Q: What does r2SCAN meta-GGA give for Sn2Ni (Cmce)?
A: The shear modulus is 41 GPa and the elastic modulus is 106 GPa.

Q: What does r2SCAN+rVV10 give for SrCa2GeI2 (F222)?
A: The shear modulus is 16 GPa and the elastic modulus is 41 GPa.

Q: What does r2SCAN+rVV10 give for Mg3Ca3Te2O12 (P1)?
A: The shear modulus is 80 GPa and the elastic modulus is 202 GPa.

Q: What does r2SCAN+rVV10 give for La3GeTe2 (Fddd)?
A: The shear modulus is 33 GPa and the elastic modulus is 85 GPa.

Q: What does r2SCAN meta-GGA give for CaFe2Ni3 (P6/mmm)?
A: The shear modulus is 73 GPa and the elastic modulus is 184 GPa.

Q: What does r2SCAN meta-GGA give for Sn2AuPd5 (Immm)?
A: The shear modulus is 44 GPa and the elastic modulus is 122 GPa.

Task: estimate the r2SCAN+rVV10 result for TiZnN2 (Cm).
Answer: shear modulus 58 GPa and elastic modulus 157 GPa

Q: What does r2SCAN meta-GGA give for Pb5Au3Ni2Y5 (Imm2)?
A: The shear modulus is 36 GPa and the elastic modulus is 94 GPa.

Q: What does r2SCAN meta-GGA give for GaIrRu3Ge3 (R3)?
A: The shear modulus is 89 GPa and the elastic modulus is 232 GPa.

Task: estimate the r2SCAN meta-GGA result for Pt4AgAu (P3m1).
Answer: shear modulus 51 GPa and elastic modulus 143 GPa

Task: estimate the r2SCAN+rVV10 result for Nb4Sb3Se4S4 (P-1).
Answer: shear modulus 16 GPa and elastic modulus 42 GPa

Task: estimate the r2SCAN meta-GGA result for Ba5Ru8O28 (C2/m).
Answer: shear modulus 24 GPa and elastic modulus 65 GPa

Q: What does r2SCAN meta-GGA give for Al10Ga4Ca2Sr10O32Te (I-4)?
A: The shear modulus is 49 GPa and the elastic modulus is 125 GPa.

Q: What does r2SCAN meta-GGA give for ThBeSiO5 (P2_1/c)?
A: The shear modulus is 80 GPa and the elastic modulus is 206 GPa.

Q: What does r2SCAN meta-GGA give for Ca8Rb2Si3As2 (R-3m)?
A: The shear modulus is 19 GPa and the elastic modulus is 46 GPa.

Task: estimate the r2SCAN+U result for Ba4CaLaFe6O16 (P4/mmm).
Answer: shear modulus 75 GPa and elastic modulus 192 GPa

Q: What does r2SCAN+rVV10 give for (N2O)(SO2F2)2 (P1)?
A: The shear modulus is 6 GPa and the elastic modulus is 15 GPa.

Task: estimate the r2SCAN meta-GGA result for rock-salt CoO (Fm-3m).
Answer: shear modulus 69 GPa and elastic modulus 185 GPa
As measured, CoO (Fm-3m) has a shear modulus of 72 GPa (polycrystal, 298 K) and a Young's modulus of 170 GPa (before the drop near the Néel temperature).

Q: What does r2SCAN meta-GGA give for W4Hf3C7 (P6_3/mmc)?
A: The shear modulus is 232 GPa and the elastic modulus is 565 GPa.

Q: What does r2SCAN meta-GGA give for MnNiO2 (R-3m)?
A: The shear modulus is 80 GPa and the elastic modulus is 209 GPa.

Q: What does GGA-PBEsol give for Th3Ca2Ge3 (P6_3/mcm)?
A: The shear modulus is 33 GPa and the elastic modulus is 86 GPa.

Q: What does r2SCAN+rVV10 give for RbSnGeSiP3 (Cmc21)?
A: The shear modulus is 18 GPa and the elastic modulus is 46 GPa.

Q: What does r2SCAN meta-GGA give for Sn5Ni2 (I4/m)?
A: The shear modulus is 30 GPa and the elastic modulus is 80 GPa.

Q: What does r2SCAN meta-GGA give for ZrLu4N4 (C2/m)?
A: The shear modulus is 122 GPa and the elastic modulus is 293 GPa.